First-principles data

We ran HISS on Al4NAs2P [P3m1] and found that its theoretical VBM–CBM gap is 0.96 eV.
When sodium zinc phosphide (NaZnP) [P-6m2] is calculated with r2SCAN, the theoretical VBM–CBM gap is 0.80 eV.